When monolayer PtSeTe stacked on monolayer WS₂ is calculated with r2SCAN+rVV10 with HSE06 band edges, the CBO (top layer − the bottom layer) is 0.042 eV.